Simulation summary

Formula	Symmetry	System	Functional	Remark	Result
CaSi	Cmcm, #63	Ca excess of 0.2 at.%	r2SCAN + transition-state theory with r2SCAN vibrations	this method missed its lab check on diffusion in compounds; a lower path may exist; uses lower magnetic states in which it wasn't relaxed	activation energy for net-transport (not tracer) diffusion of Ca along the a axis at 300 °C 2.44 eV; lg D of Ca parallel to a at 100 °C, mass-transport diffusivity rather than tracer diffusivity, D in cm² s⁻¹ -39.6; lg D of Ca parallel to a at 300 °C, mass-transport diffusivity rather than tracer diffusivity, D in cm² s⁻¹ -27.3; lg D of Ca parallel to a at 400 °C, mass-transport diffusivity rather than tracer diffusivity, D in cm² s⁻¹ -24.2; a-axis diffusion prefactor D0 for net transport of calcium, not tracer 1e-06 cm²/s; ΔV* for Ca diffusion ∥ a (net transport, not tracer) 0.06 atomic volumes
Al4Ca	I4/mmm, #139	Al excess of 0.2 at.%	PBEsol + transition-state theory with r2SCAN vibrations	the same calculation in r2SCAN missed its lab check on diffusion in compounds; a lower path may exist	local Arrhenius slope −kB ∂ln D/∂(1/T) at 300 °C for net-transport, non-tracer D of Ca within the basal plane 2.01 eV; log10 D of Ca (D in cm²/s, net transport, not tracer) at 100 °C, perpendicular to the c axis -34.7; log10 D of Ca (D in cm²/s, net transport, not tracer) at 300 °C, perpendicular to the c axis -25.2; log10 D of Ca (D in cm²/s, net transport, not tracer) at 400 °C, perpendicular to the c axis -22.6
Al2Ca	Fd-3m, #227	Ca excess of 0.2 at.%	r2SCAN + transition-state theory with r2SCAN vibrations	this method missed its lab check on diffusion in compounds; a lower path may exist	local Arrhenius slope at 300 °C, as an activation energy, of the net-transport (not tracer) diffusivity of Ca 1.50 eV; log₁₀ of the Ca diffusivity for net mass transport (not the tracer diffusivity) in cm²/s at 100 °C -25.2; log₁₀ of the Ca diffusivity for net mass transport (not the tracer diffusivity) in cm²/s at 300 °C -18.1; log₁₀ of the Ca diffusivity for net mass transport (not the tracer diffusivity) in cm²/s at 400 °C -16.2; D0 of Ca for net transport (not tracer diffusion) 1e-05 cm²/s; activation volume for net-transport (non-tracer) diffusion of Ca 0.79 atomic volumes
CaSi2	R-3m, #166	ideal stoichiometry	RPBE + transition-state theory with r2SCAN vibrations	the same calculation in r2SCAN missed its lab check on diffusion in compounds; a lower path may exist	local Arrhenius slope −kB ∂ln D/∂(1/T) at 300 °C for net-transport, non-tracer D of Ca along c 4.47 eV; log₁₀(Dc / cm² s⁻¹) for net Ca transport at 100 °C (non-tracer) -57.6; log₁₀(Dc / cm² s⁻¹) for net Ca transport at 300 °C (non-tracer) -36.5; log₁₀(Dc / cm² s⁻¹) for net Ca transport at 400 °C (non-tracer) -30.7